First-principles data

When the aqueous cleavage of the Si-Si bond of SiH2(OH)-Si(OH)3 (a cluster model of silicon) by F⁻ (3 further explicit waters, etchant at 1 mol/L, associative path) is calculated with DLPNO-CCSD(T)/CBS//B3LYP-D4 plus ωB97M-V/SMD solvation (remark: this method missed its lab check; the change with temperature is unreliable), the log10 of the Eyring rate constant per bond (s⁻¹) at 80 °C and 1 M etchant is -0.4.
We ran PBE0-D3(BJ)/SMD//B3LYP-D4 on F⁻-induced Si–N bond scission in Si(OH)F₂-NHSiH₃ (a cluster representing silicon nitride) in water (3 additional explicit H₂O, etchant at 1 mol L⁻¹, associative reaction path) (remark: this method missed its lab check; the change with temperature is unreliable; ωB97M-V's Si-N barriers are far below those from measured etch rates) and found that its log10 of the Eyring rate constant per bond (s⁻¹) at 80 °C and 1 M etchant is 3.7.
We ran r2SCAN-D4/SMD//B3LYP-D4 on the aqueous cleavage of the In-P bond of InCl2(H2O)-PH2 (a cluster model of InP) by water (3 further explicit waters, in pure water, hydrolysis) (remark: this method missed its lab check; the change with temperature is unreliable; the metal has fewer neighbors than in many solids, so may react far more easily than its film; the metal may hold too few waters; ωB97M-V's barriers on metals are below measured ones) and found that its common logarithm of the transition-state theory (TST) rate per bond per second in pure water at 80 °C is 2.2 and its common logarithm of the transition-state theory (TST) rate per bond per second in pure water at 160 °C is 2.5.
When the aqueous cleavage of the In-O bond of In(OH)2(H2O)-OSn(OH)3 (a cluster model of an oxide of In, Ga, Zn or Sn, such as IGZO or ITO) by HF with H3O⁺ (3 additional explicit water molecules, 1 M preassociated etchant, incoming ligand binds to the metal first) is calculated with LC-ωPBE-D3(BJ)/SMD//B3LYP-D4 (remark: this method missed its lab check; the change with temperature is unreliable; the metal has fewer neighbors than in many solids, so may react far more easily than its film; the metal may hold too few waters; ωB97M-V's barriers on metals are below measured ones; forms with a further bridge, which can be much lower, were left out), the log10 of the pseudo-first-order Eyring rate constant per bond in s⁻¹ at 80 °C and 1 mol/L preassociated etchant is 5.3.